Simulation summary

amorphous InGaZnO4, In atom (bonded to 6 O; 3.52 Å from the defect) at an O vacancy (charge +2; the missing O was bonded to 3 In and 1 Zn; nearest metals In at 2.2 Å, Zn at 2.3 Å, In at 2.4 Å, In at 2.6 Å and Ga at 3.1 Å) / r2SCAN (remark: not checked against measurements; a learned potential made the glass; without the cell's charged background, about 0.2 eV higher per unit of positive charge; with the core hole its sign may differ) / initial-state In 1s core-level binding energy shift relative to the In average in the defect-free film: 0.32 eV / In 1s binding energy shift in the initial-state approximation, relative to the same atom without the defect: 0.44 eV